- R-3m Sb(0001) on F-43m SiC(110): r²SCAN+rVV10 with HSE06 band edges (remark: this method failed a lab check: a barrier's change between two metals on one substrate) Ec − EF at the interface 0.394 eV, EF − Ev at the interface 1.83 eV
- La2ZnBi4 (P-4m2), (111) face: r²SCAN+rVV10 γ_surf 0.84 J/m^2
- MgF2 (100) (P4_2/mnm)/FeF2 (001) (P4_2/mnm) heterostructure, lattice match 2: r²SCAN+rVV10 with HSE06 band edges valence band offset (MgF2 relative to FeF2) -4.04 eV, conduction band offset (MgF2 relative to FeF2) 1.89 eV
- F-43m AlSb(110) on Pn-3m Cu2O(110), fit 2: r²SCAN+rVV10 with HSE06 band edges valence band offset (AlSb relative to Cu2O) 1.00 eV, conduction band offset (AlSb relative to Cu2O) 0.605 eV
- SrMg2Sb2 (0001) (P-3m1) covered by Pd (111) (Fm-3m): r²SCAN+rVV10 closest atomic contact across the interface 2.58 Å, interface dipole Δ 2.00 eV
- Cs2ZrCl6 (100) (Fm-3m)/Cu2ZnSnS4 (001) (I-4) heterostructure: r²SCAN+rVV10 with HSE06 band edges valence band offset (Cs2ZrCl6 relative to Cu2ZnSnS4) -2.70 eV, conduction band offset (Cs2ZrCl6 relative to Cu2ZnSnS4) 0.893 eV
- PtGeSe (010) (Pca2_1)/BaSnO3 (100) (Pm-3m) heterostructure: r²SCAN+rVV10 with HSE06 band edges valence band offset (PtGeSe relative to BaSnO3) 0.284 eV, conduction band offset (PtGeSe relative to BaSnO3) -1.40 eV
- ScNi2 (111) (Fd-3m) covered by YNi2 (111) (Fd-3m): r²SCAN+rVV10 closest atomic contact across the interface 2.38 Å
- I41/amd Sn(100) on P63/mcm Zr5Al3C(10-10): r²SCAN+rVV10 work of interfacial separation 2.13 J/m^2, closest atomic contact across the interface 2.66 Å, interfacial contact potential -0.465 eV
- MoS2 (0001) (P6_3/mmc) covered by In2Si2O7 (110) (C2/m): r²SCAN+rVV10 work of interfacial separation 0.329 J/m^2, closest atomic contact across the interface 2.79 Å, interface dipole Δ 0.275 eV
- AlGaAs2 (001) (P-4m2) [zincblende (100)] covered by Ni (100) (Fm-3m): r²SCAN+rVV10 (remark: this method failed a lab check: work of separation) work of interfacial separation 2.56 J/m^2
- TiRu (100) (Pm-3m) covered by V (100) (Im-3m), lattice match 2: r²SCAN+rVV10 work of interfacial separation 6.84 J/m^2, closest atomic contact across the interface 2.61 Å, interfacial contact potential -0.269 eV
- Sc5C (R-3m): r²SCAN (remark: the magnetic order is undecided) maximum local magnetic moment 0.66 Bohr magnetons, saturation magnetisation μ_0M_s 0.21 T, modulus of the electron spin polarization P(EF) 6 %, energy gain of the FM state over the most stable alternative spin configuration 2 meV per magnetic atom
- Fm-3m Au(100) on I4/mmm Ba2ZrO4(001): r²SCAN+rVV10 with HSE06 band edges (remark: this method failed a lab check: a barrier's change between two metals on one substrate) Ec − EF at the interface 2.42 eV, EF − Ev at the interface 2.19 eV
- Mg2CdO3 (P-3m1): DD-r²SCANH with spin-orbit coupling lowest direct band-to-band transition energy minus band gap in DD-r2SCANH 0.18 eV
- Ta3Lu–amorphous SiO2 interface: r²SCAN with HSE06 band edges (remark: a learned potential made the glass; doubtful) EF − Ev at the interface 5.78 eV